Simulation summary

With DFT-r2SCAN, we obtain for Cu (fcc) sigma-9 (114)[1-10] symmetric tilt boundary containing Mg (Cu substitutional site, 3.2 Å off the boundary plane, 1 solute/1.08 nm²) (remark: this method missed its lab check) a segregation energy relative to a substitutional site in bulk Cu (negative = favorable segregation) of 0.03 eV.
With DFT-r2SCAN, we obtain for Zr at the Cu(111)/Al-terminated wurtzite AlN(0001) coincidence interface (substitution at the most compressed Cu site, coverage one solute per 0.72 nm², 13 and 9 surface cells matched, relative rotation 13.9°, AlN strained -2.2% and -2.2%) (remark: not checked against measurements; an idealized interface, with no sites tried inside the AlN) a segregation energy relative to a substitutional site in bulk Cu (negative = favorable segregation) of 0.06 eV.